r²SCAN predicts that interstitial Cu at the (4,2) single Shockley stacking fault on the (0001) plane of hexagonal silicon carbide (SiC) (space group P63mc) (6H, Zhdanov sequence towards the Si face, q = +1) has a Cu Bader charge (lowest site near the fault's middle) of 0.32 e and a nearest-neighbor distance of Cu on the lowest site near the fault's middle of 1.962 Å.
HSE06-D3(BJ)//r²SCAN+rVV10 predicts that the ligand transfer Cl* + H(Me2amd) → Me2amd* + HCl (Me2amd = N,N'-dimethylacetamidinate), which hands Me2amd to a top Co atom (originally bonded to 5 Cl) on (10-14) CoCl2 surface (surface unit cell of 1.49 nm²) (remark: not checked against measurements; the product has a lower form) has a ΔE (separated reactants → separated products) of 0.91 eV and a product desorption energy of 0.51 eV.
HSE06 on r²SCAN geometries gives an O atom (bonded to 3 Ga; 3.93 Å from the defect) at an O vacancy (charge +2; the missing O was bonded to 3 Ga; nearest metals Ga at 2.2 Å, Ga at 2.5 Å, Ga at 2.5 Å, Ga at 3.0 Å and Ga at 3.6 Å) in amorphous Ga2O3 (remark: such values missed their lab check; a learned potential made the glass) a ¹⁷O quadrupole coupling constant (C_Q) of 5.71 MHz.
rev-vdW-DF2 gives an ordered monolayer of the carboxylic acid C13H26O2 (R-COOH → RCOO* + ½ H2, R = dodecyl) on clean Ir(111) single-crystal surface (surface density 5.24 molecules per nm², 1 in each cell) (remark: not checked against measurements) a φ (uncoated substrate) of 5.79 eV.
r²SCAN+rVV10 predicts that one In atom on free-standing pristine graphene, at 2% biaxial tension (remark: not checked against measurements) has a through-sheet diffusion barrier from where the atom lands of 11.42 eV.
r²SCAN+rVV10 with HSE06 band edges predicts that Cd at the Al position in aluminum antimonide (AlSb) (remark: a further charge may be stable; this method missed its lab check) has a highest stable charge q of 0.00 e and a lowest stable charge state q of -1 e.
r²SCAN+rVV10 gives the band of the N-C stretch of CH3 bonded to N (mixed with the C-C stretch of CH3 bonded to C; the lower in wavenumber of 2 such; one mode per cell) at the reacting site after the step Hf(NEtMe)4 → Hf(NEtMe)3* + NEtMe* on bare β-Si3N4(0001) (1.5 nm² cell) (remark: not checked against measurements; the product may have lower forms) a per-cell infrared absorption intensity for light polarized normal to the surface of 0.7 km/mol.
rev-vdW-DF2 predicts that SiCl2N(C(CH3)(NCH(CH3)2))(CH(CH3)2) adsorbed on Ni/Si-terminated NiSi(010) (axes b < a < c) (remark: this method missed its lab check) has a formation energy against CH4(g), NH3(g), SiH4(g), HCl(g) and H2(g) of 2.39 eV.
RPBE-D3//r²SCAN+rVV10 predicts that CF4 adsorbed on Si(111)-(1×1)-Cl with monolayer Cl termination of the top Si atoms (molecularly adsorbed at 0.87 per nm²) (remark: not checked against measurements) has an Ead (negative values indicate attraction to the surface) of -0.09 eV.
r²SCAN predicts that the O-decorated V_N near the interface between Si3N4 and the polar Al0.25Ga0.75N surfaces (interface 1, a-Si3N4 on the metal face of Al0.25Ga0.75N(0001), 1.2 Å into the Si3N4) (remark: one site in one model; not checked against measurements) has a passivation energy referenced to molecular O2 (negative = exothermic, EF at mid-gap of Al0.25Ga0.75N) of -6.09 eV and a passivation reaction energy (negative if exothermic) from H2O, releasing H2 (Fermi level at mid-gap of Al0.25Ga0.75N) of -3.60 eV.
rev-vdW-DF2 predicts that an adatom of H on free-standing monolayer WSi2N4 (remark: such values missed their lab check) has an ε(-/+) − Ev of 0.72 eV, an Ec − ε(-/+) of 1.36 eV and a Fermi-level position of the +1/-1 charge-state transition, with the vacuum level as zero of -4.62 eV.
r²SCAN on HSE06 geometries gives Zn on Ga's site next to interstitial H in zinc-blende GaP (space group F-43m) (charge -1, spin 1/2, about Cs symmetry, nucleus: Ga with 4 P at 2.34 to 2.37 Å and 1 H at 2.54 Å, 3.85 Å from the atom with the most spin, mean of 2 alike) (remark: this charge is never the stable one; the isotropic part lacks core polarization; in a test radical the isotropic part was over 25% off the all-electron value) an isotropic hf interaction constant a of ⁶⁹Ga of 196 MHz and a ⁶⁹Ga anisotropic hyperfine parameter b (A∥ = a + 2b) of 4.09 MHz.
transition-state theory on r²SCAN+rVV10 gives the reaction Si-Si + H2S → Si-SH + H-Si of one molecule with one Si-Si bond in hydrogenated amorphous silicon, with 10% H (modelled as H12Si108) (at one 2.36 Å bond picked as typical, with the attacked Si bonded to 4 Si, and the leaving Si to 4 Si at angles of 88°, 102° and 111° to the bond) (remark: not checked against measurements; a learned potential made the glass; other bonds change too; includes the molecule's move from another atom, where it may react more easily; no tunnelling or back reaction) a pre-exponential factor including the ZPE term at 25 °C (log10 of the value in s⁻¹) of 15.0, a log10 of the reaction rate constant k in s⁻¹ at 400 °C, starting from the molecular precursor state beside the bond of 10.8, a pre-exponential factor including the ZPE term at 400 °C (log10 of the value in s⁻¹) of 14.1, a log10 of the reaction rate constant k in s⁻¹ at 900 °C, starting from the molecular precursor state beside the bond of 12.0 and a pre-exponential factor including the ZPE term at 900 °C (log10 of the value in s⁻¹) of 13.9.
HSE gives Si on N's site with added H near the interface of Si3N4 on the polar faces of GaN (3.9 Å inside GaN from interface 1, Si3N4/GaN on the (0001) Ga face) (remark: one site in one model; its depth differs with its charge) a total spin magnetisation in charge state +2 of 0.00 μ_B.
PBEsol on r²SCAN geometries gives Zr diffusing by the vacancy mechanism in hexagonal titanium diboride (TiB2) (space group P6/mmm) (at a Ti lattice site with a paired Ti vacancy, rich limits bounded by the pure elements or by spontaneously forming vacancies, no competing compounds included) (remark: the same calculation in r2SCAN missed its lab check; may not be converged with the cell's size; diffusion in real samples may be far faster) an Ea for diffusion, equilibrium cv, Ti-rich of 12.05 eV and an Ea for diffusion, equilibrium cv, B-rich of 8.66 eV.
RPBE + harmonic transition-state theory on rescaled rev-vdW-DF2 geometries and vibrations predicts that diffusion of subsurface C toward the Mo(100) surface (carbon at 1.3 atoms/nm², resurfacing from the most favorable site at most 2.15 Å deep to the most favorable surface site) (remark: the same calculation in rev-vdW-DF2 missed its lab check) has a rate constant at 200 °C expressed as log₁₀(k/s⁻¹) of -9.3, a rate constant at 300 °C expressed as log₁₀(k/s⁻¹) of -5.3 and a rate constant at 400 °C expressed as log₁₀(k/s⁻¹) of -2.6.
HSE predicts that C on Zn's site in MgZnSe2 (space group P-4m2) (an ordered alloy) (remark: the host's gap may be too narrow) has an ε(+/2+) − Ev of 1.15 eV, an Ec − ε(+/2+) of 1.79 eV, an ε(0/+) − Ev of 1.76 eV, a donor ionization energy (0/+) of 1.18 eV, an acceptor ionization energy (-/0) of 2.12 eV and an Ec − ε(-/0) of 0.82 eV.
RPBE//r²SCAN+rVV10 predicts that the reaction Ba* + 2 F* + 2 CO(g) → Ba vacancy + BaF2(CO)2(g) at a top Ba atom (originally bonded to 7 F) on (111) BaF2 surface (surface unit cell of 1.48 nm²) (remark: not checked against measurements) has a ΔE_overall per atom removed of 4.06 eV.
r²SCAN with half a core hole gives an O atom (neighbours Ga at 1.85 Å (which has 5 O), Ga at 1.95 Å (6 O), In at 2.16 Å (5 O)) in amorphous 3:1:1 indium-gallium-zinc oxide (undefected host, quenched structure no. 8, broadening width 1 eV, energies corrected to reproduce the experimental peak in ZnO) (remark: such values missed their lab check; a learned potential made the glass) an E_onset (O K-edge, σ = 0.25 Mb) of 531.98 eV, an intensity-weighted mean energy of the O K-edge absorption (528–548 eV) of 538.98 eV, an O K-edge XANES peak energy (peak 1 of 4) of 534.4 eV, a photon energy of O K-edge absorption peak 2 of 4 of 537.0 eV, a hν at O K-edge XAS peak 3 of 4 of 539.4 eV and an O K-edge XANES peak energy (peak 4 of 4) of 541.6 eV.
r²SCAN-D4/SMD//B3LYP-D4 gives the cleavage of the Ge–O bond by HF in water for the Ge(OH)3-OGe(OH)3 cluster model of GeO2 (no explicit water beyond the model, etchant concentration 1 mol·L⁻¹, secondary associative path (not the lowest found)) (remark: this method missed its lab check) a Gibbs free energy barrier at 25 °C (largest rise from the reactants or any preceding minimum) of 77.4 kJ mol⁻¹.
transition-state theory on RPBE with r²SCAN+rVV10's prefactor predicts that a single Zn adatom on Os(0001) (remark: the same calculation in r2SCAN+rVV10 missed its lab check on barriers; only a scale, as the barrier is under 3 kT) has a surface-diffusion hop rate per path, lowest-barrier direction, 250 °C of 2.2e+11 s⁻¹ and a surface-diffusion hop rate per path, lowest-barrier direction, 400 °C of 3.6e+11 s⁻¹.
r²SCAN+rVV10 gives the reaction Al(CH3)3(g) → Al(CH3)2* + CH3* (dissociative adsorption; Al(CH3)2 goes to the As atom and CH3 to the Ga atom) at two bonded surface atoms (bare Ga and bare As) on (111)A-oriented GaAs with a clean 2×2 surface (surface cell area 1.66 nm²) (remark: this method missed its lab check on barriers) a barrier height referenced to the adsorbed state of 0.14 eV, an ETS relative to separated reactants of -0.75 eV, an activation energy of the reverse reaction of 0.58 eV and an effective energy barrier (largest climb from any state to any later state on the path) of 0.14 eV.
PBE0-D3(BJ)//ωB97X-D3(BJ) predicts that the gas-phase ion-pair formation e⁻ + Co(vtms)(CO)2(NO) → Co(vtms)(CO)2⁺ + NO⁻ + e⁻ (vtms: vinyltrimethylsilane) (remark: not checked against measurements) has a minimum energy thermochemically required for the reaction at 0 K of 7.81 eV.
HSE06 on r²SCAN+rVV10 geometries predicts that an antiparallel bilayer of GaSe-type AlSe on GaSe in AbbA BaaB stacking (site order bottom to top, uppercase = anion, coherently strained layers) (remark: not checked against measurements) has a calculated VBM–CBM gap of 2.31 eV.